Simulation summary

At the RPBE//rev-vdW-DF2 level, SiH₃SiH₂* on Ni/Si-terminated NiSi(111) bearing 1.3 pre-adsorbed N,N′-diisopropylacetamidinate (iPr-amd) ligands per nm² (1.54 nm² cell, iPr-amd: N,N'-diisopropylacetamidinate) (remark: the same calculation in rev-vdW-DF2 missed its lab check on clean surfaces) shows a formation energy relative to SiH₄(g) and H₂(g) of 0.24 eV. According to r2SCAN molecular dynamics, the recoil ejection of HfF from the surface of (-111) facet of monoclinic HfO₂, bare before replacement of O by 2 F at 1.5 nm⁻² (kick along the outward normal to the group HfF as a whole with ligands that it shared with its neighbours, which has 6 Hf-O and 1 F-Hf bonds to the surface and whose Hf lies 1.93 Å below the highest atom, 1.31 nm² cell at 0 K) (remark: not checked against measurements) has an estimated residual outward kinetic energy of HfF₂O₂ after escape, for a recoil energy of 25.41 eV of 1.05 eV and an estimated residual outward kinetic energy of HfF₂O₂ after escape, for a recoil energy of 30.34 eV of 6.69 eV. At the DFT-r2SCAN level, Ge [P6₃/mmc] (hexagonal-diamond structure, in tension along [0001], other stresses relaxed) shows a d_min(Ge–Ge) at peak stress (neighbor pairs of the unstrained lattice) of 2.49 Å and a longest Ge–Ge bond length at peak stress (bonds as defined in the unstrained crystal) of 2.89 Å. At the r2SCAN+rVV10 level, a Sn monomer on Ag(100) shows an energy change for site exchange with a surface atom of 0.197 eV. According to PBEsol on rescaled r2SCAN geometries, the Ti-S complex formed by replacing two Mo atoms with one Ti and one S in Mo [Im-3m] (108-site supercell) (remark: the same calculation in r2SCAN missed its lab check on indium's pairs in Cu and Ag) has a maximum binding energy among the configurations examined (attraction positive) of 0.058 eV. According to DFT-r2SCAN, Nb substituting for Al (NbAl) in AlMo₃ [Pm-3n] has a q_Bader(Nb) of 0.65 e, a local magnetic moment on Nb of 0 μ_B, a defect relaxation volume of 6.0 Å^3 and a minimum Nb-Mo distance of 2.80 Å. At the DFT-r2SCAN level, an O atom (bonded to 1 In, 1 Ga and 2 Zn; 2.89 Å from the defect) at an O vacancy holding two H (charge +2; as one H on metal and a hydroxyl; the missing O was bonded to 2 Ga and 2 Zn; nearest metals Zn at 1.5 Å, Ga at 1.9 Å, Zn at 2.2 Å, Ga at 2.3 Å and Ga at 3.3 Å) in amorphous In-Ga-Zn oxide (In:Ga:Zn = 1:3:2) (remark: not checked against measurements; a learned potential made the glass; without the cell's charged background, about 0.2 eV higher per unit of positive charge; with the core hole its sign may differ) shows an O 1s BE shift (initial state only) vs. mean O BE of the defect-free film of 0.31 eV and an O 1s binding energy shift in the initial-state approximation, relative to the same atom without the defect of -0.27 eV. According to r2SCAN+rVV10, a bilayer of GaSe-type GaInSe2 (Se-In-Ga-Se from the bottom) on ZrSe2 in AbC BaaB stacking (sites lettered from the bottom, anions in capitals, strained to a common lattice) (remark: not checked against measurements) has a Γ-point valence band edge referenced to the upper vacuum level of -5.822 eV, a contribution of layer 1 from the bottom to the valence band maximum of 96 %, a contribution of layer 2 from the bottom to the valence band maximum of 4 %, a CB edge position (M point) vs. top vacuum level of -4.879 eV, a fraction of the CBM state localized on layer 1 from the bottom of 99 % and a fraction of the CBM state localized on layer 2 from the bottom of 1 %. According to r2SCAN+rVV10, a free-standing (111) film of 5 cation layers cut from polar orthorhombic (Pca21) Hf0.5Zr0.5O2 (polar axis c, Hf and Zr in alternate planes, with 1 × (O²⁻ added on the positive face and O²⁻ taken off on the negative face) per 45 Å² cell) (remark: not checked against measurements) has a relaxation of the metal-layer spacing d_1,2 compared with the bulk crystal (first layer on the positive side of the polarization) of -0.6 %, a relaxation of the metal-layer spacing d_2,3 compared with the bulk crystal (first layer on the positive side of the polarization) of -1.8 %, a relaxation of the metal-layer spacing d_3,4 compared with the bulk crystal (first layer on the positive side of the polarization) of -1.0 % and a relaxation of the metal-layer spacing d_4,5 compared with the bulk crystal (first layer on the positive side of the polarization) of -0.5 %. According to transition-state theory on ωB97M-V//r2SCAN+rVV10, the etch step *Ga + *NH2 + HI(g) → *Ga-I + NH3(g) (HI turning NH2 into NH3) on GaN(0001) with three NH₂ and one NH₃ per four top-layer Ga atoms, one on each (1.05 nm² cell) (remark: not checked against measurements; a higher saddle may lie on the way; the polar slab has an unscreened field; the saddle covers only a later part of the step; the saddle may be that of another motion) has a log10(rate/s⁻¹) per free site, from the gas at 1 Torr and 25 °C of -3.4, a log10(rate/s⁻¹) per free site, from the gas at 1 Torr and 250 °C of -1.5, a log10(rate/s⁻¹) per free site, from the gas at 1 Torr and 600 °C of -0.5, a lg k from the beginning of the path, k in s⁻¹, at 25 °C of -6.8, a lg k from the beginning of the path, k in s⁻¹, at 250 °C of 1.3 and a lg k from the beginning of the path, k in s⁻¹, at 600 °C of 5.5. According to transition-state theory on PBEsol, a single Mn adatom at a B step (with a triangular microfacet) of Pt(111) (remark: the same calculation in r2SCAN+rVV10 missed its lab check on barriers) has a terrace hopping rate per path at 25 °C of 2.9e+09 s⁻¹, a terrace hopping rate per path at 100 °C of 1.1e+10 s⁻¹ and a terrace hopping rate per path at 250 °C of 5.4e+10 s⁻¹. According to r2SCAN with half a core hole, an O atom (neighbours Zn at 1.96 Å (which has 4 O), In at 2.11 Å (5 O), In at 2.23 Å (6 O), In at 2.46 Å (5 O); 2.14 Å from the defect) at an O vacancy (charge +2; the missing O was bonded to 2 In and 1 Ga; nearest metals In at 1.7 Å, Ga at 2.1 Å, In at 2.5 Å, Ga at 2.8 Å and Zn at 3.0 Å) in non-crystalline In–Ga–Zn oxide with [In]:[Ga]:[Zn] = 2:3:1 (1 eV broadening, energy scale calibrated to ZnO's measured peak) (remark: not checked against measurements; a learned potential made the glass; includes a lasting rearrangement of the glass) has an O K-edge XAS peak cross-section (1st of 2 peaks) of 1.21 Mb and an O K-edge XAS peak cross-section (peak 2 of 2) of 0.97 Mb.